Calculated properties

TlNiTc2O8 (C2/m) / r2SCAN+U / states at the Fermi level per eV per atom of its element (Tl 6s) 0.006 / states at the Fermi level per eV per atom of its element (Tl 6p) 0.077 / states at the Fermi level per eV per atom of its element (Ni 3d) 0.35 / states at the Fermi level per eV per atom of its element (Tc 4d) 0.89 / states at the Fermi level per eV per atom of its element (O 2p) 0.20